Calculated properties

We ran LDA on Ta2NbCN2 in Amm2 and found that its length of lattice vector a is 2.883 Å, its b-axis length is 9.094 Å, its length of lattice vector c is 5.146 Å, its ρ_calc is 12.18 g cm⁻³ and its average distance from each atom to its closest neighbor is 2.078 Å.
When SrPd2Ga2 in I4/mmm is calculated with MACE-MPA-0 (machine-learned potential), the incompressibility is 58 GPa.